Computed values

crystal	space group	theory	dE_g/dP [meV/GPa]	calculated band gap volume deformation potential [eV]	calculated logarithmic volume derivative of the minimum direct bandgap [eV]	bulk modulus B [GPa]
BiO4Y	P21/c	r2SCAN	21.9	-2.67	-2.07	122